Formula & Symmetry & Functional & Volume [Å³/atom] \\
\hline
Fe$_2$Ni$_3$Cu & P4/mmm & PBEsol & 11 \\